First-principles data

wurtzite aluminum nitride, Sn_Al, charge state -1, free-carrier scattering neglected, defect concentration 1 × 10²⁰ cm⁻³, directionally averaged by PBEsol (partly with r²SCAN force constants) + T-matrix and Boltzmann transport (remark: the same calculation in r2SCAN missed its lab check on dopants that give free carriers) -> phonon thermal conductivity at 300 K with the defect's mass mismatch but unchanged force constants 130 W/(m·K)
isolated neutral Kr–Kr atom pair, energies in the center-of-mass system, collision at zero impact parameter, lowest state found by scalar-relativistic LDA (remark: the same calculation in r2SCAN missed its lab check on noble gases' repulsion below 80 eV) -> minimum approach distance at an energy of 1 eV 2.587 Å, minimum approach distance at an energy of 3 eV 2.283 Å, minimum approach distance at an energy of 10 eV 1.911 Å, minimum approach distance at an energy of 30 eV 1.543 Å, minimum approach distance at an energy of 100 eV 1.163 Å, minimum approach distance at an energy of 300 eV 0.872 Å
RP-type layered perovskite Sr3Zr2O7, (001) film at -2% biaxial strain, space group Cmc21, the ideal Ruddlesden-Popper cell's axes a ≤ b, single domain at 0 K and fixed strain by r²SCAN+rVV10 with PBEsol's Born charges and ε∞ (remark: not checked against measurements) -> lowest eigenvalue of ε(0) 19.1, intermediate principal static relative permittivity 27.6, static relative permittivity εr (maximum principal value) 33.5
sapphire (alumina), V_O–V_O pair, charge +1, spin 1/2, about Ci symmetry, nucleus: O with 4 Al at 1.83 to 2.01 Å, 3.57 Å from the atom with the most spin, mean of 2 alike by DFT-HSE06 -> PAW-sphere p spin population of the atom 0.007 electrons
initially bare GaN(10-10), after adsorbing 3.0 HCl per nm², removal of one surface atom as NH3(g), 0.99 nm² cell by HSE06//r²SCAN+rVV10 (remark: not checked against measurements; an upper bound) -> energy required for removal at the least strongly held site found, any ligands being taken from the surface 5.68 eV
bare Ir(111) surface, Br atom (bonded to H, and to Ir of the surface) of intact adsorbed HBr, θ = 0.98 nm⁻² by r²SCAN ΔSCF on r²SCAN+rVV10 geometries (remark: at best metastable, as a reacted form is lower) -> Fermi-referenced Br 3d5/2 XPS binding energy calibrated to a single measured peak 70.47 eV
the reaction SiIN(CH3)2* → SiN(CH3)2* + I* on Si-terminated NbSi2(10-12) by harmonic transition-state theory on r²SCAN+rVV10//rev-vdW-DF2 (remark: the same calculation in rev-vdW-DF2 missed its lab check on barriers) -> lg(k_fwd/s⁻¹) at 200 °C 7.5, lg(k_fwd/s⁻¹) at 300 °C 8.5, lg(k_fwd/s⁻¹) at 400 °C 9.2, lg(k_rev/s⁻¹) at 300 °C, site-normalised, unit coverages 2.2
wurtzite CdS [P63mc], Ge on S's site by DFT-HSE06 -> (+2/+4) defect level above the top of the valence band 0.77 eV, (+2/+4) defect level below the bottom of the conduction band 1.46 eV, (-1/0) defect level above the top of the valence band 1.71 eV, (-1/0) defect level below the bottom of the conduction band 0.52 eV
bare Rh(111) surface, C atom (bonded to 2 H, O and C; one of 4 alike) of intact adsorbed Si(OEt)4, θ = 1.01 nm⁻² by r²SCAN ΔSCF on r²SCAN+rVV10 geometries (remark: not checked against measurements; the hole is probably overscreened in this small cell) -> core-level C 1s binding-energy shift (relative to C bonded to 2 H, O and C in gaseous Si(OEt)4, after adding the adsorbate-free surface's work function) -0.13 eV, final-state (screening) part of the C 1s shift (relative to C bonded to 2 H, O and C in gaseous Si(OEt)4, after adding the adsorbate-free surface's work function) -2.22 eV
IGZO [P2/m], Mn_Ga, Ga and Zn ordered in rows, charge +1, spin 3/2, about Cs symmetry, nucleus: Ga with 5 O at 1.86 to 2.17 Å, 3.36 Å from the atom with the most spin, mean of 2 alike by DFT-HSE06 (remark: the isotropic part lacks core polarization) -> smallest-magnitude principal value of the ⁶⁹Ga hyperfine tensor 20.3 MHz, middle principal value of A(⁶⁹Ga) by magnitude 20.7 MHz, principal value of A(⁶⁹Ga) with the greatest magnitude 24.5 MHz
splitting of surface-bound MoOI into surface-bound MoO and one iodine adatom on the molybdenum/silicon-terminated (110) face of tetragonal MoSi2 by RPBE//rev-vdW-DF2 (remark: the saddle has no imaginary mode on a rigid slab) -> forward activation barrier from the adsorbed reactant 1.48 eV
cleavage of the Si–O bond by HF in water for the Si(OH)3-OSiH3 cluster model of SiO2, with 2 extra explicit water molecules and 1 M etchant, via an associative route by LC-ωPBE-D3(BJ)/SMD//B3LYP-D4 (remark: this method missed its lab check; the change with temperature is unreliable) -> log10 k (Eyring, per bond, k in s⁻¹, 80 °C, 1 M etchant) 1.3
gas-phase reaction Zr(NEt2)4 → Zr(NEt2)3 + NEt2 by PBE0-D3(BJ) (remark: not checked against measurements) -> bond dissociation enthalpy at 298 K 352.5 kJ/mol, ΔS(298 K, 1 bar) for the reaction 208 J/(mol K)
HCOOH at the H-terminated 4H-SiC(0001) surface, one H atom per topmost Si, molecular adsorption, coverage 1.02 nm⁻² by RPBE-D3//r²SCAN+rVV10 (remark: not checked against measurements) -> energy of adsorption, negative when adsorption is favorable -0.18 eV
NiSi-on-NiSi(111) thermal ALD (Ni/Si-terminated starting surface, Ni(CH2CHCH2)2 pulse then SiH3CH3 pulse), doses: 10 Pa for 2 s then 100 Pa for 10 s, with 5 s purges by a mean-field microkinetic model on optB88-vdW//rev-vdW-DF2 (worse than guessing on published processes) (remark: this model missed its lab check; growth from the precursor alone may be false; the model has no sink for the precursor's carbon, so any that stays limits growth; no growth of NiSi, with solid C favoured; that may be false, as this functional puts deposition too far uphill) -> net Ni loading per cycle at T = 100 °C 0.00 atoms/nm², net Si loading per cycle at T = 100 °C 0.00 atoms/nm²
one Ru atom on free-standing single-layer 1H-MoS2 with 3 vacant S columns around one ring by rev-vdW-DF2 on r²SCAN+rVV10 geometries (remark: the same calculation in r2SCAN+rVV10 missed its lab check) -> E_sheet + E_free atom − E_sheet+atom at the most stable site 6.55 eV, penetration transition-state energy vs. free atom -5.62 eV, ΔE at the most stable site, relative to an adatom on the defect-free sheet -3.36 eV, saddle-point energy for permeation through the sheet, relative to an adatom on the pristine sheet -2.43 eV
H3O⁺-assisted hydrolysis of Al(OH)F(H2O)–OAl(OH)2(H2O) (a cluster mimicking Al2O3) at the Al–O bond in water, 3 more waters included explicitly, 1 mol dm⁻³ etchant, proceeds by hydrolysis by ωB97M-V/SMD//B3LYP-D4 (remark: this method missed its lab check; the metal has fewer neighbors than in many solids, so may react far more easily than its film; the metal may hold too few waters; ωB97M-V's barriers on metals are below measured ones; forms with a further bridge, which can be much lower, were left out) -> contribution of the gas-phase electronic energy to Δ‡G at T = 25 °C 108.9 kJ/mol, continuum solvation contribution to the Gibbs energy of activation at 25 °C -55.0 kJ/mol, zero-point vibrational energy (ZPVE) contribution to the Gibbs energy of activation at 25 °C 0.9 kJ/mol, thermal contribution to the activation enthalpy (excluding zero-point energy) at 25 °C -6.1 kJ/mol, entropy term (-TΔS) of the free energy barrier at 25 °C 14.2 kJ/mol
the reaction Ta(NH2)Br* → TaBr* + NH2* on N-terminated ε-TaN(10-11) by rev-vdW-DF2 (remark: this method missed its lab check) -> forward activation barrier from the adsorbed reactant 0.69 eV
Cu4Lu3Si4 [Immm], r²SCAN geometry, a < b < c setting by r²SCAN + spin-orbit coupling -> specific Sharvin conductance, (111) plane 0.315 ×10¹⁵ S/m²
the gas-phase reaction Fe(CO)4(PMe3) → Fe(CO)3(PMe3) + CO by r²SCAN-D4//PBE0-D3(BJ) (remark: this method missed its lab check; a ground state's spin is unsure) -> bond dissociation enthalpy at 298 K 210.4 kJ/mol
gas-phase reaction in which CH4 adds oxidatively to the acetylacetonato complex Ir(acac)(CO)2 to produce IrH(acac)(CH3)(CO)2, acac: acetylacetonate by ωB97X-D3(BJ) (remark: a species has a lower, rearranged form) -> Hirshfeld charge on Ir in the product 0.22 e
MoCl5 adsorbed on Mo(321) precovered with 10.8 O per nm², 1.11 nm² cell by RPBE//rev-vdW-DF2 (remark: the same calculation in rev-vdW-DF2 missed its lab check on clean surfaces; the layer rearranges into a higher form than its reference, and a lower one may exist; an adsorbed state may be short-lived; it may split as it lands) -> Ead (negative = bound) -0.97 eV, change in adsorption energy relative to the clean surface (positive = weaker binding) 3.87 eV
HgPt [P4/mmm], r2SCAN-relaxed structure by r²SCAN + Boltzmann transport with a constant mean free path (remark: not checked against measurements) -> transverse orbital magnetoresistance ratio averaged over three axes for field times mean free path of 100 T nm 0.45 %, transverse orbital magnetoresistance ratio averaged over three axes for field times mean free path of 1000 T nm 16 %, longitudinal Lorentz-force magnetoresistance Δρ/ρ0 (three-axis mean, B × mean free path = 100 T nm) 0.095 %, longitudinal Lorentz-force magnetoresistance Δρ/ρ0 (three-axis mean, B × mean free path = 1000 T nm) 1.8 %
an isolated pair of neutral Ga and In atoms, lowest electronic state found, spin-unrestricted by scalar-relativistic r²SCAN -> Nα − Nβ at R = 0.3 Å 2, Nα − Nβ at R = 0.4 Å 0.00, Nα − Nβ at R = 0.45 Å 0.00, Nα − Nβ at R = 0.5 Å 0.00, Nα − Nβ at R = 0.6 Å 0.00, Nα − Nβ at R = 0.7 Å 0.00
gas-phase reaction La(OiPr)3 → La(OH)(OiPr)2 + propene by ωB97M-V//PBE0-D3(BJ) (remark: not checked against measurements) -> enthalpy of reaction at 298 K 63.1 kJ/mol, Gibbs free energy change of the reaction at 298 K and 1 bar 8 kJ/mol, Gibbs free energy change of the reaction at 500 K and 1 bar -31 kJ/mol, Gibbs free energy change of the reaction at 700 K and 1 bar -72 kJ/mol
the gas-phase reaction SiHEt3 → SiEt3 + H by r²SCAN-D4//PBE0-D3(BJ) -> bond dissociation enthalpy at 298 K 374.6 kJ/mol
the reaction CCCHCHCHCC* + O* → CCCHCCHCC* + OH* on Ru(10-15) by optB88-vdW//rev-vdW-DF2 (remark: not checked against measurements) -> ΔE_rxn (species adsorbed separately) 0.43 eV
α-cristobalite SiO2(101) terminated by 4.9 non-geminal single silanol groups per nm², reaction O-SiMe3* + NH3 → O-H* + SiMe3(NH2) (inhibitor's displacement; following O-H* + SiMe3(NMe2) → O-SiMe3* + HNMe2; the grafted Si is bonded to one O of the surface), lateral cell area of 1.63 nm² by r²SCAN+rVV10 -> Bader charge on the reacting O atom in the transition state -1.61 e, Bader charge on the reacting Si atom in the transition state 2.98 e, Bader charge on the reacting N atom in the transition state -1.30 e, Bader charge on the reacting H atom in the transition state 0.47 e
(-111) face of bare monoclinic HfO2, ordered monolayer of the carboxylic acid C9H18O2 (R-COOH → RCOO* + H*, R = octyl, H* on a surface anion), 2.29 molecules/nm², 1 per cell by rev-vdW-DF2 -> number of gauche defects in the chains 0 per cell, number of adsorbate–surface bonds averaged over the molecules 2 per molecule, mean bond length between adsorbate O and surface Hf 2.19 Å
CH3Cl* dissociation to CH3* + Cl* at the (0001) surface of cobalt by rev-vdW-DF2 -> r(C···Cl) of the scissile bond in the transition structure 2.46 Å, modulus of the imaginary harmonic frequency of the transition structure on a rigid slab 201 cm⁻¹, net adsorbate charge at the transition state from Bader analysis -0.35 e, ΔZPE‡ (forward) -0.12 eV
Mg-Ta co-doped wurtzite AlN with 16.7% Mg and 8.33% Ta on the cation sites, Al36Mg8Ta4N48 SQS (one configuration), (0001) film strained biaxially by +3%, homogeneous +P to -P or reverse switching through the layered hexagonal structure by DFT (LDA) (remark: the same calculation in r2SCAN+rVV10 missed its lab check; real films switch at far lower fields) -> intrinsic switching field from the maximum slope of the energy path, forward 11.7 MV/cm, intrinsic coercive field from the maximum slope of the switching path, backward 10.3 MV/cm
gas-phase dissociation Ni(CO)3(NMe3) → Ni(CO)2(NMe3) + CO by PBE0-D3(BJ)//ωB97X-D3(BJ) (remark: not checked against measurements) -> bond cleavage energy at 0 K 1.16 eV